First-principles data

Formula	Space group	System	Method	Result
PuGd6O12	R-3	recoil-free γ-ray resonance absorption by gadolinium-155	DFT-r2SCAN	Gd isomer shift relative to the SmPd3 source 0.53 mm/s
Bi2GdO4F	P4/mmm	recoil-free γ-ray resonance absorption by gadolinium-155	DFT-r2SCAN	Gd isomer shift relative to the SmPd3 source 0.51 mm/s; Gd Mössbauer quadrupole coupling constant e²qQ -4.40 mm/s; gadolinium electric field gradient (V_zz) -9.99 ×10²¹ V/m²; η_Q(Gd) 0.00